First-principles data

According to r²SCAN, substitutional Fe on the Ir site in Ru3Ir (space group P-3m1, no. 164) (25% Fe) has a total spin magnetic moment of the cell of 2.556 μ_B, a maximum site-projected spin moment of 2.953 μ_B, a N(E) within ~0.4 eV of E_F of 0.871 states/eV per atom and a spin polarization ratio near the Fermi energy of -3.83 %.
According to LDA, substitutional Ta on the Mo site (site 2 of 2) in ordered W0.25Mo0.75Se2 (space group P-6m2, no. 187) (1 in 9) (remark: doubtful) has a total spin magnetic moment of the cell of 0.000 μ_B and a maximum site-projected spin moment of 0.000 μ_B.
According to HSE06@PBE, a neutral vacant H site in KMgH3 (space group Pm-3m, no. 221) (40-atom cell) (remark: doubtful) has a total spin magnetic moment of the cell of 1 μ_B.
According to rSCAN, a neutral vacant Ga site in ScGaAl2O6 (space group R3, no. 146) (40-atom cell) has a total spin magnetic moment of the cell of 3 μ_B and a maximum site-projected spin moment of 0.440 μ_B.